According to hybrid DFT (HSE06), Hf substituting for Bi in Na2InBiI6 (space group R3) (1 in 4) has an energy of substitution of -1.26 eV.
According to hybrid DFT (HSE06), the point defect Al_Te in Cu3TeS3F (space group #160) (1/4 substitution) has an energy of substitution of -3.25 eV.
At the hybrid DFT (HSE06) level, the point defect Co_B in Tl3BS3 (space group #11) (1/4 substitution) (remark: doubtful: it includes the strain energy of another functional's geometry) shows an energy of substitution of 1.06 eV.
According to PET-OMAD-S+D3(BJ) (machine-learned potential), a vanadium-for-Sn substitution (site 2 of 2) in ordered Sn0.8Ge0.2Se2 (space group #164) (1/12 substitution) (remark: doubtful: it relaxed to a cell whose proportions differ from the given one's by over 8%) has an energy of substitution of -0.44 eV.